We ran r2SCAN+rVV10 on the etch step (*Ge)(*Si)(*SiF)SiF + F(g) → Si-F-Si, with the radical bridging the two atoms whose bond has parted (F• breaking the Si-Si dimer bond; Ge in place of one of the site's Si neighbours) on Si(100)-(2×1) passivated with one F per dimer atom (two per dimer) (1.18 nm² cell) (remark: its electronic state is in doubt) and found that its ZPVE correction to ΔE_rxn (product relative to separated reactants) is 0.07 eV.
When an O vacancy with added H near the interface of monoclinic HfO2(001) on amorphous SiO2 (0.7 Å into the monoclinic HfO2 from interface 1) is calculated with HSE (remark: one site in one model; the defect moves or rebonds away from this site; the passivant doesn't stay bonded at the defect; a nearby site is lower; a lower state of another sort isn't counted; its depth differs with its charge; not checked against measurements), the energy required to remove the H atom to a free neutral atom at fixed defect charge +2 is 0.30 eV.
When Ir(hfac)(CO)2 adsorbed on Ir(211) precovered with 2.2 B per nm² (1.82 nm² cell, hfac: hexafluoroacetylacetonate) is calculated with rev-vdW-DF2 (remark: this method missed its lab check on clean surfaces), the ΔE_ads (negative for stable adsorption) is -3.34 eV.
We ran r²SCAN on an O atom (neighbours Ga at 1.78 Å (which has 4 O), Ga at 1.84 Å (4 O), In at 2.25 Å (6 O); 3.31 Å from the defect) at an O vacancy holding one H (charge -1; as H on metal; the missing O was bonded to 3 Ga; nearest metals Ga at 2.0 Å, Ga at 2.0 Å, Ga at 2.6 Å, In at 3.2 Å and Ga at 3.3 Å) in amorphous InGaO_x (In/Ga = 1/2) (remark: such values missed their lab check; a learned potential made the glass; metals trap two of the electrons, and in HSE06 such forms are almost never as stable as charge +1) and found that its NQCC C_Q for ¹⁷O is -4.04 MHz and its EFG tensor asymmetry is 0.82.